Calculated properties

| Formula | Case | Functional | Remark | Result |
|---|---|---|---|---|
| La+Mo co-substituted ZrO2 with the tetragonal P42/nmc structure (cation-site fractions: 12.5% La, 6.25% Mo) | fully relaxed, single Zr26La4Mo2O64 SQS | PBEsol | not checked against measurements; the tetragonal cell is distorted, and is tetragonal only on average | tr(ε_∞)/3 5.59 |
| non-crystalline As2Se3 | reaction Se-Se + HCl → Se-Cl + H-Se of one molecule with one Se-Se bond, typical homopolar bond of 2.33 Å, target Se with 1 Se and 1 As neighbours, departing Se with 1 Se and 1 As neighbours, making 108° with the bond | rev-vdW-DF2 on r²SCAN+rVV10 geometries | the same calculation in r2SCAN+rVV10 missed its lab check on reaction energies; a learned potential made the glass; includes a settling of the glass itself | energy change on reaction, starting from the free gas and the gas-free glass (negative when favoured) 0.07 eV |